Task: estimate the r2SCAN+rVV10 result for C10H24Mn2O14 (P-1, triclinic).
Answer: ΔE_f -0.87 eV atom⁻¹

Task: estimate the r2SCAN+U result for MgCrSi2O6 (C2/c, monoclinic).
Answer: shortest Si–O bond length 1.61 Å, shortest Cr–O bond length 2.04 Å and shortest Mg–O bond length 2.05 Å

Q: What does r2SCAN give for RbK3P2O7 (C222_1, orthorhombic)?
A: The average QTAIM atomic volume of Rb is 25.2 Å³, the average QTAIM atomic volume of K is 19.9 Å³, the average QTAIM atomic volume of P is 3.0 Å³ and the average QTAIM atomic volume of O is 17.9 Å³.

Q: What does r2SCAN+U give for CdPuF6 (R-3m)?
A: The magnetic polarization J is 0.28 T.